Simulation summary

Task: estimate the HSE06-D3(BJ)//r2SCAN+rVV10 result for the etch step (*Si)3SiF + CF3(g) → (*Si)2SiF(CF3) + *Si• (CF3• breaking the Si-Si back bond) on Si(111), with one F on each top Si atom (1.15 nm² cell) (remark: this method missed its lab check on barriers; its electronic state is in doubt; semilocal DFT tends to lower or remove radicals' barriers).
Answer: reverse activation energy from an intermediate 0.72 eV